Computed values

Sr4Cu3NiGe2Si2 (No. 42) by GGA-PBEsol (remark: doubtful: the cell and its end members may not have kept one structure) => alloy formation enthalpy from the P4mm parent compounds Sr2Ni2GeSi and Sr2Cu2GeSi 12.04 meV/atom